Calculations on the removal of one surface atom as SiF(g) on Si(111) with top-site H termination (one H per top Si atom) and 0.9 F per nm² substituted for H (surface unit cell of 1.15 nm²) with r2SCAN+rVV10 (remark: not checked against measurements; an upper bound) yield an energy cost of removal at the easiest site found, with any ligands abstracted from the surface of 6.31 eV.

Calculations on an O atom (bonded to 3 Ga; 3.16 Å from the defect) at an O vacancy (charge 0; the missing O was bonded to 2 Ga; nearest metals Ga at 1.3 Å, Ga at 1.6 Å, Ga at 3.0 Å, Ga at 3.5 Å and Ga at 3.7 Å) in amorphous-phase Ga$_2$O$_3$ with DFT-r2SCAN (remark: not checked against measurements; a learned potential made the glass; includes a lasting rearrangement of the glass; with the core hole its sign may differ) yield an initial-state contribution to the O 1s binding energy shift from the average over O atoms in the defect-free film of -0.07 eV and an initial-state chemical shift of the O 1s XPS binding energy from the same atom's defect-free value of -0.12 eV.

Calculations on LuPb$_3$ (space group Pm$\bar{3}$m) (r2SCAN-relaxed structure) with PBEsol + Boltzmann transport with a constant relaxation time (remark: the same calculation in r2SCAN missed its lab check on Hall coefficients for a constant mean free path) yield an initial slope dρ_H/dB of the ordinary Hall resistivity at 295 K (negative if electron-like) of 1.27 ×10⁻¹⁰ m³/C.

With rev-vdW-DF2, we obtain for the CH$_2$C(CH$_2$)NC* fragmentation step giving CH$_2$CCH$_2$* + CN* on a NiSi(111) slab with an Ni/Si mixed termination (remark: not checked against measurements) a reaction energy with each species adsorbed separately of -0.20 eV.

With ωB97X-D3(BJ), we obtain for gaseous SnMe3(SMe) (name: (methanethiolato)trimethyltin) a Sn–C distance (center to ligand) of 2.131 Å, an interatomic distance d(Sn-S) of 2.391 Å, a smallest angle subtended at tin by two bonded carbon atoms of 110 degrees, a largest angle subtended at Sn by two C atoms of 112 degrees, a smallest C–Sn–S bond angle of 106 degrees and a θ$_{max}$(C–Sn–S) of 108 degrees.

With ωB97M-V//PBE0-D3(BJ), we obtain for the gas-phase reaction Bi(vinyl)3 → Bi(vinyl)2 + vinyl (remark: not checked against measurements) a bond dissociation enthalpy, ΔH_298 of 234.1 kJ/mol, a Δ$_r$G (298 K, 1 bar) of 179 kJ/mol, a Δ$_r$G (500 K, 1 bar) of 142 kJ/mol and a Δ$_r$G (700 K, 1 bar) of 105 kJ/mol.

Calculations on MoOBr3 adsorbed on Mo(110) with optB88-vdW//rev-vdW-DF2 (remark: the same calculation in rev-vdW-DF2 missed its lab check) yield a surface binding energy of the adsorbate, E$_b$ (negative if bound) of -5.81 eV and a formation energy taking Mo(s), HBr(g), H$_2$O(g) and H$_2$(g) as the reference states of -6.84 eV.

Calculations on an O atom (bonded to 1 In and 2 Ga; 2.84 Å from the defect) at an O vacancy holding one H (charge +1; as H on metal; the missing O was bonded to 2 In, 1 Ga and 1 Zn; nearest metals Ga at 1.8 Å, In at 2.1 Å, Zn at 2.5 Å, In at 2.5 Å and In at 3.6 Å) in amorphous phase of In-Ga-Zn-O with 2:3:1 cation stoichiometry with LAK on r2SCAN geometries (remark: such values missed their lab check; a learned potential made the glass) yield a ¹⁷O quadrupolar coupling constant C_Q of 4.55 MHz.

With CCSD(T)//ωB97X-D3(BJ), we obtain for the gas-phase dissociative electron attachment e⁻ + SiH2(tBu) → SiH(tBu)⁻ + H (remark: not checked against measurements) a thermodynamic threshold (T = 0 K) of 1.94 eV.

Calculations on a tetragonal P4mm KNbO$_3$(001) ferroelectric capacitor with Pd(001) electrodes under short-circuit boundary conditions (16 cation planes thick, ending in NbO2 below and KO above, fcc Pd strained to fit the film, abrupt single-domain model, polarized toward the top interface, at the interface that the polarization points toward) with r2SCAN+rVV10 (remark: not checked against measurements) yield an interlayer spacing between the last cation layer of the film and the first electrode layer of 2.57 Å, a vertical buckling in the electrode's terminating layer at the interface of 0.38 Å, an areal Bader charge density of the nearer half of the electrode of 0.25 e/nm², a mean QTAIM charge of the outermost O atoms in the film of -1.12 e and a signed distance from the film's outermost cation plane to its outermost oxygen atom (outward positive) of 0.07 Å.

Calculations on the gas-phase reaction HfI4 + cyclo[CH2SiH2CH2SiH2] → Hf(CH2SiH2CH2SiH2I)I3 (second reactant: a molecular model of a carbosilane ring of two Si; surface modeled: a low-k organosilicate) with PW6B95-D3(BJ)//ωB97X-D3(BJ) (remark: not checked against measurements; the new group bends back onto the metal, which a surface may not allow; the bond is only partly broken in the product) yield a reaction enthalpy ΔH$_r$ (298 K) of -16.0 kJ/mol.

With ωB97M-V/SMD//B3LYP-D4 with no outer waters and a literature proton hydration energy, we obtain for the aqueous equilibrium [PtCl4(OH)2]²⁻ + Cl⁻ + H⁺ ⇌ [PtCl5(OH)]²⁻ + H2O (remark: not checked against measurements, and ωB97M-V/SMD's mean absolute error on binding constants is 8.1 log units) a log10 equilibrium constant (25 °C) of 11.4 and a standard Gibbs energy of reaction (Δ$_r$G°) at 25 °C of -65.3 kJ/mol.

With DFT-r2SCAN, we obtain for a Zn atom (bonded to 4 O; 2.78 Å from the defect) at an O vacancy holding one H (charge -1; as H on metal; the missing O was bonded to 1 Ga and 3 Zn; nearest metals Zn at 2.0 Å, Ga at 2.0 Å, In at 2.1 Å, Zn at 2.8 Å and Ga at 2.9 Å) in a-InGaZnO$_4$ obtained at a quenching rate of 3 K ps⁻¹ (remark: not checked against measurements; a learned potential made the glass; metals trap two of the electrons, and in HSE06 such forms are almost never as stable as charge +1; without the cell's charged background, about 0.2 eV higher per unit of positive charge; with the core hole its sign may differ) an initial-state contribution to the Zn 1s binding energy shift from the average over Zn atoms in the defect-free film of 0.56 eV and an initial-state chemical shift of the Zn 1s XPS binding energy from the same atom's defect-free value of 0.37 eV.

With DFT-r2SCAN, we obtain for the Σ55 (756)[11-2] symmetric tilt grain boundary in fcc Al a maximum interstitial hole radius (hole center to nearest nucleus) of 2.35 Å.

With ωB97X-D3(BJ), we obtain for gaseous ZnMe(hmds)⁻ (doublet, anion of: (bis(trimethylsilyl)amido)(methyl)zinc) (remark: the ion is at best metastable) a Hirshfeld atomic charge of Zn of 0.12 e, a net Hirshfeld charge on the Me ligand of -0.39 e, a Hirshfeld charge on the bis(trimethylsilyl)amido ligand of -0.74 e, a Hirshfeld spin population ρ$_{spin}$(Zn) of 0.66, a net Hirshfeld spin population (α − β) on Me of 0.14 and a Hirshfeld spin population on the bis(trimethylsilyl)amido ligand of 0.20.

With LAK + Boltzmann transport with a constant mean free path, we obtain for La$_2$Rh$_7$ (space group R$\bar{3}$m) (r2SCAN-relaxed structure) (remark: the same calculation in r2SCAN missed its lab check; so anisotropic that a polycrystal's value can lie far from the mean) an ordinary Hall coefficient R$_0$ at 295 K in a weak field parallel to a (negative for electron-like carriers) of 0.283 ×10⁻¹⁰ m³/C, an ordinary Hall resistivity per unit field ρ$_H$/B at 295 K for weak B along c (negative for electron-like conduction) of 1.99 ×10⁻¹⁰ m³/C and a direction-averaged ordinary low-field Hall coefficient R$_H$ at 295 K (negative for electrons) of 0.853 ×10⁻¹⁰ m³/C.

With PBE0-D3(BJ) on r2SCAN+rVV10 geometries, we obtain for the reaction Si-O + HCl → Si-Cl + H-O of one molecule with one Si-O bond in vitreous Si$_2$N$_2$O (on average for 2 bonds taken as representative) (remark: barely checked against measurements; a learned potential made the glass; probably about 0.2 eV too low, to judge by coupled cluster on molecules; many such bonds gave no path; the molecule may have easier ways to react; at some sites the attacked bond doesn't fully break) an E(TS) − E(free molecule) − E(empty glass) of 2.93 eV and a barrier to reaction from the molecule's energetically most favourable state beside the bond of 2.06 eV.

Calculations on initially bare cubic TaN(100), after adsorbing 5.2 Cl per nm² (0.77 nm² cell) with r2SCAN+rVV10 (remark: r2SCAN+rVV10's magnetism here may be an artefact; the starting surface has a lower form) yield an initial-state mean Bader charge of the surface tantalum atoms that go on to bond 1 added Cl of 1.90 e, an average Bader charge on surface Ta atoms with 1 added Cl, after surface modification of 2.23 e, a pre-modification average Ta–N back-bond distance (bonds that remain unbroken) at surface Ta sites that bind 1 added Cl of 2.189 Å and a mean bond distance from surface Ta carrying 1 added Cl to its back-bonded N neighbors, intact bonds, after modification of 2.204 Å.

Calculations on the etch step *In + *PH + HF(g) + H2O(g) → *In-F + *PH-H + H2O(g) (HF splitting its H-F bond over In and PH, with H2O as the proton's relay) on InP(100)-(2×2), ending in P dimers with one H each (surface unit cell of 1.39 nm²) with ωB97M-V//r2SCAN+rVV10 (remark: not checked against measurements) yield an E$_a$ from the adsorbed state of 1.05 eV, a transition-state energy vs. reactants at infinite separation of 0.07 eV and a reverse barrier from the adsorbed products of 1.13 eV.

Calculations on gaseous NClBr (name: bromochloronitrogen) with r2SCAN-D4//ωB97X-D3(BJ) (remark: not checked against measurements) yield a vertical IE of 9.89 eV, a first adiabatic ionization energy of 9.81 eV, a vertical electron affinity of 1.50 eV, an EA_ad (anion is a loosely bound fragment complex) of 2.27 eV and a VDE (anion optimizes to a loose complex of fragments) of 3.73 eV.

With RPBE-D3//r2SCAN+rVV10, we obtain for O2 adsorbed on bare GaN(10-10) (coverage 1.01 per nm², intact) (remark: not checked against measurements) an adsorption energy, negative when adsorption is favourable of -0.44 eV.

With HSE06 ΔSCF on r2SCAN+rVV10 geometries, we obtain for an N atom (in C9H24HfN3; bonded to 2 C and Hf) of the adsorbed product of the step Hf(NEtMe)4 → Hf(NEtMe)3* + NEtMe* on clean (0001)-oriented α-Al$_2$O$_3$ surface (surface concentration Γ = 0.73 nm⁻²) (remark: not checked against measurements; the product may have lower forms) a N 1s binding energy shift vs. N bound to 2 C and Hf in gaseous TEMAH of -0.18 eV.

Calculations on a single interstitial K atom in a-WO$_3$ (q = +1, E$_F$ = E$_g$/2 above the VBM, average of the lowest-energy sites of all cells) with PBEsol on r2SCAN geometries (remark: not checked against measurements; a learned potential made the glass) yield a solution energy relative to bulk K of -4.72 eV and a formation energy with μ_K set to the energy of an isolated K atom of -5.65 eV.

Calculations on a 3-layer stack of BN in Ab Bc Cb stacking (atomic planes listed from the bottom, A/B/C for anions and a/b/c for cations) with HSE06 on r2SCAN+rVV10 geometries (remark: not checked against measurements) yield a VBM at K relative to the vacuum level above of -6.510 eV, a layer 1 character of the valence-band maximum (bottom layer = 1) of 100 %, a layer 2 character of the valence-band maximum (bottom layer = 1) of 0.00 %, a layer 3 character of the valence-band maximum (bottom layer = 1) of 0.00 %, an E$_{CBM}$(M) − E$_{vac}$ (top side) of -0.936 eV and a layer 1 character of the conduction-band minimum (bottom layer = 1) of 16 %.

With DFT-HSE06, we obtain for As on the Al site in YAl$_3$N$_4$ (space group Cm) (alloy with ordered site occupancy, 2a crystallographic site with 4 adjacent nitrogen atoms, 1.96 Å away on average) a maximum stable charge state, q$_{max}$ of 2 e.

Calculations on an O atom (bonded to 3 In and 1 Zn; 3.78 Å from the defect) at an O vacancy (charge 0; the missing O was bonded to 3 In and 1 Zn; nearest metals Zn at 1.6 Å, In at 1.9 Å, In at 2.5 Å, In at 2.9 Å and In at 3.1 Å) in amorphous phase of In-Ga-Zn-O with 3:1:2 cation stoichiometry with DFT-r2SCAN (remark: not checked against measurements; a learned potential made the glass; it may ionize in a larger cell; with the core hole its sign may differ) yield an initial-state contribution to the O 1s binding energy shift from the average over O atoms in the defect-free film of 0.09 eV and an initial-state chemical shift of the O 1s XPS binding energy from the same atom's defect-free value of -0.39 eV.

With LAK on r2SCAN geometries, we obtain for an In atom (bonded to 5 O at 2.04 to 2.20 Å) in amorphous In2O3 (defect-free, quenched sample 1) (remark: such values missed their lab check, which had only other elements; a learned potential made the glass) an indium-115 quadrupolar coupling C_Q of -226 MHz.

With LC-ωPBE, we obtain for an N dangling bond bonded to three Ga, close to the interface of Si$_3$N$_4$ on polar GaN faces (0.9 Å into the GaN from interface 2, the N face, (000-1), of GaN against Si3N4, total charge 0, reaction: N• + H2 → N-H + H) (remark: one path at one site in one model; the released atom ends up bonded, not free; an end point may not be fully relaxed; more than one step, with one saddle converged; the path dips below its end; not checked against measurements) a reverse activation energy of 0.96 eV.

Calculations on dissociative electron attachment to gas-phase ZnCl$_2$(OH$_2$) yielding Cl⁻ and ZnCl(OH$_2$) with B2GP-PLYP-D3(BJ)//ωB97X-D3(BJ) (remark: not checked against measurements) yield a thermodynamic threshold (T = 0 K) of 1.00 eV.

With RPBE//r2SCAN+rVV10, we obtain for the reaction N-H* + SiMe2(NMe2)2 → N-SiMe(NMe2)2* + CH4 (first ligand exchange) on β-Si$_3$N$_4$(0001) bearing 6.0 NH$_2$ groups and 6.0 NH groups per nm² (surface cell area 1.50 nm²) (remark: not checked against measurements) an adsorption energy before reaction (negative if bound) of 0.31 eV, a ΔE$_{rxn}$ from the separated reactants to the separated products of 0.07 eV, a pre-desorption reaction energy, from separated reactants to adsorbed products of 0.21 eV and an E$_{des}$ of the gaseous product of -0.14 eV.

With PBEsol on r2SCAN+rVV10 geometries, we obtain for perovskite SrZrO3 ((111) film at -2% biaxial strain, space group P21/c, pseudocubic axes a ≤ b ≤ c) (remark: this method missed its lab check) an ε$_∞$,aa of 4.65, a relative permittivity at optical frequencies for E ∥ b of 4.68 and an ε^∞_cc of 4.68.

Calculations on the reaction Ru(tmm)(CO)3 → C7H5O3Ru* + H* (by C-H scission; Ru(tmm)(CO)3 = tricarbonyl(trimethylenemethane)ruthenium) at a full inhibitor layer of bis(dimethylamino)dimethylsilane (bound by SiMe2(NMe2)2 → SiC6H17N2* + ½ H2; 1.9 per nm²) on bare Ru(0001) (1.57 nm² cell, gas at 10 Pa) with transition-state theory on optB88-vdW//r2SCAN+rVV10 (remark: not checked against measurements; an unconfirmed saddle; the inhibitors move aside, over an unknown barrier; with estimated vibrations) yield an Arrhenius activation energy of the surface reaction starting from the adsorbed state at 250 °C of 1.09 eV, a log10(k/s⁻¹) from the adsorbed state at 250 °C of 2.0, a log10 of the rate constant of the reverse reaction in s⁻¹ at 250 °C of 6.7 and a lg of the reactive collision probability at the surface at 250 °C of -10.6.